crystal  space group  method  formation energy from the elements [eV atom⁻¹]
Co<sub>2</sub>AlNi  Pmmm  PET-OMat-S (machine-learned potential)  -0.17